Simulation summary

compound	case	method	remark	net Bader charge of the magnesium atom under attack [e]	Bader charge on the leaving O atom [e]	Bader effective charge of the O atom originating from the molecule [e]	Bader charge on the transferred H atom [e]
amorphous-phase CaMgSi₂O₆	reaction Mg-O + H2O → Mg-OH + H-O of one molecule with one Mg-O bond, at one 1.91 Å bond picked as typical, with the attacked Mg bonded to 4 O, and the leaving O to 1 Si, 1 Mg and 1 Ca at angles of 98° and 142° to the bond, at the transition state	r²SCAN+rVV10	a learned potential made the glass; other bonds change too; the attacked bond doesn't fully break	1.68	-1.51	-1.38	0.64